First-principles data

The (11-20) surface of WC-type NbN (space group P-6m2) (8.9 Å film) was studied in PBEsol, where its density of states within about 0.2 eV of the Fermi level equals 0.556 states/eV per atom.

ordered In$_{0.5}$AlGa$_{0.5}$O$_{3}$ (space group R3, no. 146) was studied in PBE, where its formation energy equals -2.28 eV/atom.